Calculations on an F atom (bonded to Cl, and to Hf of the surface) of intact adsorbed ClF3 on a-HfO2 with OH coverage of 6.7 nm⁻² (surface concentration Γ = 0.84 nm⁻²) with HSE06 ΔSCF on r²SCAN+rVV10 geometries (remark: its lab check passed, but had no case like this; one small patch, and a learned potential made the glass; at best metastable, as a reacted form is lower; less sure, as electrons probably drifted into a level that the hole pulls down) yield a core-level F 1s binding energy (from the vacuum level of the adsorbate-free surface, calibrated to one measured line) of 689.00 eV. Calculations on missing oxygen atom in amorphous Ga-Zn oxide with an Ga-to-Zn atomic ratio of 5:1 (174-atom supercell, sample 7) with DFT-r2SCAN (remark: a learned potential made the glass; not checked against measurements) yield a long-range migration barrier from the deepest site (charge +2) of 1.40 eV. With r²SCAN+rVV10, we obtain for the reaction Zn(Me2amd)* + F* + H(Me2amd)(g) → Zn(Me2amd)2* + HF(g) (Me2amd = N,N'-dimethylacetamidinate) at a top Zn atom (originally bonded to 5 F) on ZnF2(110) (1.65 nm² cell) (remark: not checked against measurements; a state may be metastable) a reaction energy of the ligand's uptake of 0.15 eV. With DFT-HSE06, we obtain for a Cr_Ge center in alpha-GeTe (chemical potentials referenced to the elemental phases) (remark: a hybrid suits this metal reservoir poorly; not checked against measurements) a formation energy with Fermi level in mid gap of -0.58 eV, a most stable charge with Fermi level in mid gap of 0.00 e, a formation energy with Fermi level at valence band top (charge 0) of -0.58 eV and a formation energy with Fermi level at valence band top (charge -1) of -0.08 eV. With transition-state theory on r²SCAN+rVV10, we obtain for an individual molybdenum atom adsorbed on the (110) surface of copper under an equibiaxial compressive strain of 3% (remark: not checked against measurements; the adatom is metastable, as it's lower once it enters or rearranges the surface; the adatom is partly embedded, or the surface buckles under it; the prefactor is assumed, and may be tenfold off) a rate per path of hopping in the easiest direction (25 °C) of 1.9e+10 s⁻¹, a rate per path of hopping in the easiest direction (100 °C) of 6.3e+10 s⁻¹ and a rate per path of hopping in the easiest direction (250 °C) of 2.5e+11 s⁻¹. Calculations on C on Si's site in β-Si3N4 in P63/m (charge +1, spin 1/2, about Cs symmetry, nucleus: C with 3 N at 1.37 to 1.40 Å, part of the defect, 2.51 Å from the atom with the most spin) with PBEsol on HSE06 geometries yield an isotropic ¹³C hyperfine coupling a of 0.14 MHz, an axial ¹³C hyperfine coupling b (A∥ = a + 2b) of 0.62 MHz and a net spin on the atom (in its Voronoi cell) of -0.002 electrons. Calculations on SiHMe3 adsorbed on bare β-Ga2O3(010) (associative (non-dissociative) adsorption at 0.73 nm⁻²) with r²SCAN+rVV10 (remark: not checked against measurements; the surface is metastable, as it has a lower form; at best metastable, as a reacted form is lower in r2SCAN+rVV10) yield an adsorption energy (negative if bound) of -1.17 eV. With rev-vdW-DF2, we obtain for Ga in place of one Si atom 4.5 Å below the Si-terminated hexagonal MoSi2(10-11) surface a height of Ga above the clean surface's top atoms of -4.53 Å, a displacement of Ga from the lattice site of 0.01 Å, a distance from Ga to the nearest Si of 2.57 Å, a distance from Ga to the nearest Mo of 2.61 Å, a Bader charge of Ga of 0.06 e and a largest displacement of a host atom of 0.07 Å. Calculations on N2H4 on Cp-precovered Ru(0001) (1.9 Cp/nm²) (slab cell with a surface area of 1.59 nm²) with rev-vdW-DF2 (remark: this method missed its lab check on clean surfaces; the clean surface's cell may differ in width) yield a change in adsorption energy from the clean surface (positive if weaker) of 0.45 eV. With r²SCAN+rVV10, we obtain for a neutral As atom on Si's site in clean Si(001)-(2×1) with its surface layer replaced by As (2.36 nm² simulation cell) a mean length of the As atom's bonds to the host (in the second atomic layer) of 2.53 Å, a mean length of the As atom's bonds to the host (in the third atomic layer (between the dimer rows)) of 2.48 Å, a mean length of the As atom's bonds to the host (in the third atomic layer (under a dimer row)) of 2.38 Å, a mean length of the As atom's bonds to the host (in the fourth atomic layer (between the dimer rows)) of 2.47 Å, a mean length of the As atom's bonds to the host (in the fourth atomic layer (under a dimer row)) of 2.40 Å and a mean length of the As atom's bonds to the host (in the sixth atomic layer) of 2.43 Å. Calculations on a Si dangling bond (backed by three Si, a model of the Pb1 centre) with added OH (charge 0; 0.1 Å into the amorphous Si4O5N2 from the interface; nearest its centre are O at 0.5 Å, H at 1.0 Å and Si at 1.3 Å) in a stack of Si(001)–Si4O5N2 interface with PBEsol on HSE06 geometries (remark: atoms' shifts narrowly missed their lab check; one small model of the interface) yield an initial-state Si 2p binding-energy shift caused by the defect (one atom 3.1 Å from the defect's centre) of 0.03 eV, an initial-state O 1s binding-energy shift caused by the defect (one atom 3.1 Å from the defect's centre) of -0.05 eV, an initial-state N 1s binding-energy shift caused by the defect (one atom 3.2 Å from the defect's centre) of 0.05 eV, an initial-state Si 2p binding-energy shift caused by the defect (one atom 3.2 Å from the defect's centre) of -0.08 eV, an initial-state O 1s binding-energy shift caused by the defect (one atom 3.2 Å from the defect's centre) of 0.10 eV and an initial-state Si 2p binding-energy shift caused by the defect (one atom 3.4 Å from the defect's centre) of 0.18 eV. With DFT-HSE06, we obtain for a Be_C center in diamond (C) (most stable geometry for each charge state) a lowest principal value of the elastic dipole (positive if it expands the crystal) (charge -1, Fermi level at the valence band top) of 6.8 eV, a middle principal value of the elastic dipole (positive if it expands the crystal) (charge -1, Fermi level at the valence band top) of 14.6 eV and a highest principal value of the elastic dipole (positive if it expands the crystal) (charge -1, Fermi level at the valence band top) of 14.6 eV. With transition-state theory on ωB97M-V//PBE0-D3(BJ), we obtain for the gas-phase reaction SnCl3(NHEt) → SnHCl3 + HN=CHMe (remark: not checked against measurements) a log10 of the high-pressure rate constant in s⁻¹ (200 °C) of -12.1, a log10 of the high-pressure rate constant in s⁻¹ (300 °C) of -7.7 and a log10 of the high-pressure rate constant in s⁻¹ (400 °C) of -4.5. With HSE06 on r²SCAN+rVV10 geometries, we obtain for ZrO2:Sc (6.25 cat%) in the monoclinic P21/c phase with compensating V_O on 1.56% of sites (lattice-matched to the polar phase's (001) plane under -2% biaxial strain, own minimum-energy orientation, cation disorder from a single Zr30Sc2O63 SQS) (remark: not checked against measurements) an energy relative to the polar Pca21 film of -47.4 meV per formula unit. Calculations on the dissociative attachment process e + AlF2(NH2) → F⁻ + AlF(NH2) in the gas phase with r²SCAN-D4//ωB97X-D3(BJ) (remark: not checked against measurements) yield a thermochemical threshold energy at 0 K of 3.34 eV. Calculations on Si substituting for Sc at the coincidence interface of Al3Sc(111) with N-terminated TiN(111) (substituting on the most compressed Sc site, one solute atom per 0.87 nm², matched at 1:4 surface cells, rotated by 0°, TiN strained by -3.4% and -3.4%) with DFT-r2SCAN (remark: not checked against measurements; an idealized interface, with no sites tried inside the TiN) yield a segregation energy from a substitutional site in bulk Al3Sc (negative if bound) of -0.69 eV.